Computed values

Compound; Symmetry; Functional; Result
Th3Ni3As4; I-43d; r2SCAN+rVV10; formation energy from the elements -1.19 eV per atom
NaNiSn; Pnma, No. 62; OFR2; "D_calc 5.84 g/cm3; electronic density of states at the Fermi level N(EF) 0.42 per eV per atom"